Q: What does r²SCAN+U give for HgNiO2 in P63/mmc?
A: The spin-spiral energy gain over the lowest collinear state is 0.7 meV per magnetic atom, the spin-spiral twist rate q is 760 ° per nm, the spin-spiral wavelength λ is 5 Å and the departure from collinearity between the closest mutually rotated neighbouring moments in the spiral is 60 °.

Task: estimate the r2SCAN result for TaMn in R-3m.
Answer: density 12.96 g cm⁻³, energy relative to competing phases 56 meV/atom, E<sub>coh</sub> per atom 5.67 eV atom⁻¹ and DOS(E<sub>F</sub>) 0.83 per eV per atom

Task: estimate the rev-vdW-DF2 result for Au2AlP3S12 in P-42m.
Answer: binding energy E<sub>b</sub> between chains 79 meV/Å and excess energy of a freestanding 1D chain over the lowest-energy crystal 112 meV/Å

Task: estimate the r2SCAN result for Zr<sub>2</sub>GeO<sub>2</sub> in Pmmn.
Answer: E<sub>form</sub> -2.4 eV atom⁻¹

Task: estimate the HSE06 result for Mg2ScN2H in R3m.
Answer: computed energy gap 2.7 eV

Task: estimate the diffusion Monte Carlo on cohesion (with LDA's fixed nodes) result for AlSi2C2N in Cmc21.
Answer: cohesive energy E<sub>coh</sub> from diffusion quantum Monte Carlo 6.22 eV atom⁻¹

Q: What does r2SCAN give for TaV2In in Cmmm?
A: The E<sub>form</sub> is -0.1 eV atom⁻¹.

Q: What does r2SCAN give for ScSnF<sub>7</sub> in Imma?
A: The net magnetization is 0.0 Bohr magnetons per atom.

Task: estimate the r2SCAN result for V4Co2BeB12 in Immm.
Answer: net magnetization 0.0 Bohr magnetons per atom

Task: estimate the r²SCAN+U result for KCo(CO3)2 in R-3.
Answer: average potential for lithium uptake down to 1.5 V 3.03 V, Li storage capacity down to 1.5 V 369 mAh/g, volume change on Li uptake down to 1.5 V 26 % and maximum relative contribution of cobalt reduction to the capacity 100 %

Q: What does r2SCAN give for Zr<sub>5</sub>GaBi in Pm?
A: The density is 7.75 g cm⁻³, the energy relative to competing phases is 40 meV/atom, the E<sub>coh</sub> per atom is 5.21 eV atom⁻¹ and the DOS(E<sub>F</sub>) is 0.58 per eV per atom.

Task: estimate the r2SCAN result for NaSbO(O<sub>2</sub>) in C2/m.
Answer: density 3.99 g cm⁻³, energy relative to competing phases 703 meV/atom and E<sub>coh</sub> per atom 3.51 eV atom⁻¹
Experimentally, NaSbO(O2) (brizziite, R-3) has a density of 4.95 g/cm³ (calculated from X-ray cell).

Q: What does r²SCAN+rVV10 give for Sb<sub>2</sub>SiSe<sub>7</sub> in P2<sub>1</sub>?
A: The volume per atom is 29 Å3/atom.

Task: estimate the HSE06 result for Li<sub>2</sub>Fe<sub>2</sub>Os<sub>2</sub>O<sub>9</sub> in P-3c1.
Answer: computed energy gap 2.4 eV

Task: estimate the PBEsol result for a (110) slab of Ac<sub>2</sub>CoN<sub>2</sub> in I4/mmm.
Answer: γ<sub>surf</sub> 0.8 J/m²

Q: What does r²SCAN+U give for KCo3O4 in P3121?
A: The net magnetization is 0.2 Bohr magnetons per atom.